Calculated properties

a (1 0 0)-oriented Ti4NbGa3 surface (No. 139) (10.9 Å thick layer) was studied in r2SCAN+SOC (remark: doubtful: it includes the strain energy of another functional's geometry), where its specific surface energy equals 1.94 J/m^2.

The (10-11) surface of MoPd4 (R-3m) (9.5 Å film) was studied in DFT-r2SCAN, where its specific surface energy equals 1.93 J/m^2.

a (11-20)-oriented MgTi5 surface (No. 187) (7.3 Å thick layer) was studied in DFT-PBEsol, where its specific surface energy equals 1.79 J/m^2.

a (0 0 1)-oriented K2NiF4-type Ca2SiO4 surface (No. 139) (11.6 Å thick layer) was studied in DFT (LDA) (remark: doubtful: it includes the strain energy of another functional's geometry), where its specific surface energy equals 1.00 J/m^2.

Within vdW-DF2, a (1 0 0)-oriented RhCo5Ni2 surface (No. 59) (10.1 Å thick layer) (remark: doubtful: it includes the strain energy of another functional's geometry) is found to have a specific surface energy of 1.63 J/m^2.

Within DFT-r2SCAN, a (0 1 0)-oriented Ga6PAs5 surface (No. 8) (6.0 Å thick layer) is found to have a specific surface energy of 0.77 J/m^2.

Within DFT-PBEsol, a (0 0 1)-oriented Ru5AuGa6 surface (No. 71) (19.1 Å thick layer) is found to have a specific surface energy of 1.96 J/m^2.

a (1 0 0)-oriented SrGeOSe2 surface (No. 19) (7.0 Å thick layer) was studied in r2SCAN+rVV10, where its specific surface energy equals 0.62 J/m^2.

Within SOGGA, a (1 0 0)-oriented Mg4ScSe5 surface (No. 139) (7.7 Å thick layer) (remark: doubtful: it includes the strain energy of another functional's geometry) is found to have a specific surface energy of 0.86 J/m^2.

a (1 1 0)-oriented La4YSe5 surface (No. 139) (11.9 Å thick layer) was studied in vdW-DF2 (remark: doubtful: it includes the strain energy of another functional's geometry), where its specific surface energy equals 0.47 J/m^2.

a (11-20)-oriented C40 TaGe2 surface (6.6 Å thick layer) was studied in DFT-HSE06 (remark: doubtful: it includes the strain energy of another functional's geometry), where its specific surface energy equals 1.68 J/m^2.

Within DFT (LDA), the (010) surface of MoAs2 (C2/m) (6.6 Å film) (remark: doubtful: it includes the strain energy of another functional's geometry) is found to have a specific surface energy of 1.77 J/m^2.